Y₂SiS (P4/mmm, No. 123), lattice fixed to that of Y₂SiSe
functional: HSE06
calculated band gap: 0.0 eV

AlB₂PAs₂ (Imm2, No. 44), uniaxial strain ∥ [010]: +1.2%
functional: HSE06
volume: 16 Å³/atom

Cs₂SeI₄ (I4/mmm, No. 139)
functional: SCAN+rVV10
electron effective mass: 0.52 m_e

La₄CS₂ (Cmmm, No. 65)
functional: PBEsol
calculated band gap: 0.0 eV

body-centered tetragonal Ga
functional: HSE06
calculated band gap: 0.0 eV
observed: Ga (Cmce): band gap 0 eV (a metal, no gap)

InTe (Fm-3m, No. 225)
functional: PET-OMAD-S (machine-learned potential)
remark: without LO-TO splitting
highest zone-center phonon: 88 cm-1

Cs3In2I5 (C2/m)
functional: evGW0@r²SCAN
calculated band gap: 3.8 eV

NaHSe (I4mm, No. 107)
functional: vdW-DF2
remark: doubtful
hole mass (harmonic mean over directions): 1.173 m_e

In₄AsPSb₂ (I-4, No. 82), uniaxial strain ∥ [001]: +2%
functional: Hartree-Fock
volume: 32 Å³/atom

Y4AgAl3 (I4/mmm)
functional: HISS
calculated band gap: 0.0 eV

AlTiNb (Imma, No. 74)
functional: r²SCAN
density: 5.516 g/cm³
mean distance to the nearest neighbour: 2.708 Å
lattice constant a: 4.960 Å
lattice constant b: 5.298 Å
lattice constant c: 7.687 Å
mean distance from the Ti site to its 6 nearest neighbours: 2.589 Å

BiNaRbKF₆ (F-43m, No. 216)
functional: HSE06
volume: 18 Å³/atom

In2Al4P3As3 (P3m1), +1% biaxial strain in the (0001) plane
functional: LDA
remark: doubtful: the result may owe much to the strain of another method's geometry
calculated band gap: 0.7 eV

Mo₅WC₆ (P-6m2, No. 187)
functional: r²SCAN
resistivity from phonons at 300 K (in the basal plane): 8.388 μΩ cm
resistivity from phonons at 300 K (along c): 12.57 μΩ cm
electron-phonon coupling constant λ: 0.179
electrons' mean free path at 300 K: 22.03 nm

MgZnSeS (Pna21)
functional: revPBE0
volume: 23 Å³/atom

Al₄HgAs₄Se (R3m, No. 160)
functional: r²SCAN
hole mass (harmonic mean over directions): 0.322 m_e

CaBaAs₂ (P-6m2, No. 187)
functional: LC-ωPBE
calculated band gap: 4.9 eV

GaInScN₃ (P3m1, No. 156), at p = 6 GPa
functional: r²SCAN
lattice constant a: 3.149 Å
lattice constant c: 7.609 Å
density: 6.899 g/cm³
mean distance to the nearest neighbour: 2.195 Å
shortest distance from Ga to its first shell of neighbours: 2.154 Å
longest distance from Ga to its first shell of neighbours: 2.160 Å

hexagonal Mg₃BN₃, (0001)-plane biaxial strain: -1%
functional: revM06
calculated band gap: 4.4 eV

CoPdFe₂Mn₂ (P2/m, No. 10)
functional: PBEsol+SOC
magnetic moment: 2.3 μB/atom

AuRhSc₂ (P4/mmm, No. 123)
functional: r²SCAN
remark: without LO-TO splitting
highest zone-center phonon: 280 cm-1

HfNbCrN₃ (Imm2, No. 44)
functional: HSE06
calculated band gap: 0.0 eV

ZnCdRb₂F₆ (Fm-3m, No. 225)
functional: PET-MAD-S 1.6 (machine-learned potential)
longitudinal speed of sound in a polycrystal: 4.787 km/s
transverse speed of sound in a polycrystal: 2.516 km/s
elastic Debye temperature: 336.9 K

Au₄Pd₂Ca (I4/mmm, No. 139)
functional: PBEsol
bulk modulus: 136 GPa

InFeB2O6 (R-3), +2% uniaxial strain along [11-20]
functional: HSE06
remark: not the ground state
volume: 10 Å³/atom

CuMgO₂ (Cmme, No. 67), uniaxial strain ∥ [010]: -1.5%
functional: HSE06
lowest optical phonon at the zone centre (negative if imaginary): -77.50 cm⁻¹

Zr2N2O (I4/mmm)
functional: HSE06
calculated smallest direct gap: 3.066 eV
shear modulus (Hill average): 43.16 GPa
Young's modulus (Hill average): 118.9 GPa
elastic constant C11: 199.6 GPa
elastic constant C12: 134.6 GPa
elastic constant C13: 128.6 GPa

PbZrBa₂O₆ (Fm-3m, No. 225), uniaxial strain ∥ [111]: -1%
functional: r²SCAN
energy relative to the unstrained cell: 0.951 meV/atom
uniaxial stress, positive in tension: -2.005 GPa

ZnScRbBr₆ (P312, No. 149)
functional: r²SCAN
remark: doubtful
hole mass (harmonic mean over directions): 2.078 m_e

InGa3Al2Sb6 (Cm)
functional: HSE06
calculated band gap: 0.8 eV

GaAsS₃Se (P1, No. 1)
functional: r²SCAN+D3(BJ)
remark: doubtful: it includes the strain energy of another functional's geometry
formation energy: -0.4 eV/atom

Ga₂Gd₆CO (Fm-3m, No. 225)
functional: MACE-MPA-0 (machine-learned potential)
volume: 23 Å³/atom